Calculations on PdPt7GeSi7 (space group P1) with PET-MAD-S 1.6 (machine-learned potential) yield a maximum phonon frequency at Γ (simulation cell) of 379.9 1/cm and a ΔE_mix vs. Pm Pt8GeSi7 and Pm Pd8GeSi7 of -4.660 meV per atom. Calculations on the (0 1 0) face of ordered Hf0.5Ti0.5S2 (space group Cmmm) (12.6 Å slab) with DFT (r2SCAN) yield a mean nearest-neighbor separation of 2.404 Å, a z_max − z_min of the slab's atomic positions of 11.84 Å and a shortest interatomic contact of 2.334 Å. With DFT-PBE, we obtain for titanium molybdenum nitride (TiMoN) (space group I4_1md) a DOS within ~0.2 eV of E_F of 0.821 states/eV per atom. Calculations on TiNbCN (space group I-4m2) with MS2 yield a DOS within ~0.4 eV of E_F of 0.326 states/eV per atom.